Calculated properties

Rb2MgMnF6 in P4/mmm, No. 123, biaxial ε∥ = +1%, (001) plane; PBEsol+DMFT (remark: not the ground state); largest lasting moment of a d shell in the paramagnet 4.919 μB; largest instantaneous moment of a d shell 4.927 μB
Mn2FeCo in Imm2, No. 44; PBEsol+DMFT; largest lasting moment of a d shell in the paramagnet 2.121 μB; largest instantaneous moment of a d shell 2.759 μB
Ba3CaRu2S9 in P-3m1, No. 164; PBEsol+DMFT; largest lasting moment of a d shell in the paramagnet 0.205 μB; largest instantaneous moment of a d shell 1.520 μB; mass enhancement of the quasiparticles 1.070
Heusler FeCo2Ge; PBEsol+DMFT; largest lasting moment of a d shell in the paramagnet 2.572 μB; largest instantaneous moment of a d shell 2.760 μB
Ca2CrO3I in P4/nmm, No. 129; PBEsol+DMFT; largest lasting moment of a d shell in the paramagnet 2.882 μB; largest instantaneous moment of a d shell 3.031 μB
Ta3RhCo4Ir4 in P2/m, No. 10; PBEsol+DMFT; largest lasting moment of a d shell in the paramagnet 0.268 μB; largest instantaneous moment of a d shell 1.483 μB; mass enhancement of the quasiparticles 1.345
FeNiAg2 in P4mm, on the lattice of FeNiCu2; PBEsol+DMFT; largest lasting moment of a d shell in the paramagnet 1.701 μB; largest instantaneous moment of a d shell 2.268 μB; mass enhancement of the quasiparticles 3.312
ScVTa2O8 in P2; PBEsol+DMFT; largest lasting moment of a d shell in the paramagnet 1.948 μB; largest instantaneous moment of a d shell 2.141 μB
MnCo3 in P-6m2, on the lattice of WCo3; PBEsol+DMFT; largest lasting moment of a d shell in the paramagnet 3.018 μB; largest instantaneous moment of a d shell 3.348 μB
ScPdAs2 in P4/nmm, No. 129; PBEsol+DMFT; largest lasting moment of a d shell in the paramagnet 0.046 μB; largest instantaneous moment of a d shell 0.751 μB; mass enhancement of the quasiparticles 1.023
RhGe2 in Fm-3m; PBEsol+DMFT; largest lasting moment of a d shell in the paramagnet 0.000 μB; largest instantaneous moment of a d shell 1.152 μB; mass enhancement of the quasiparticles 1.024
Mg4Ta2Pd3Pt3 in P4/mmm, No. 123; PBEsol+DMFT; largest lasting moment of a d shell in the paramagnet 0.021 μB; largest instantaneous moment of a d shell 0.679 μB; mass enhancement of the quasiparticles 1.003